formula	case	functional	remark	binding energy of occupied level 26 counted down from the HOMO, degenerate levels counted once [eV]	binding energy of occupied level 27 counted down from the HOMO, degenerate levels counted once [eV]	binding energy of occupied level 28 counted down from the HOMO, degenerate levels counted once [eV]
gaseous AlMe2(iPr-amd)	name: (N,N'-diisopropylacetamidinato)dimethylaluminium	G0W0@ωB97X-D3(BJ)//ωB97X-D3(BJ)	not checked against measurements	25.2	27.0	29.5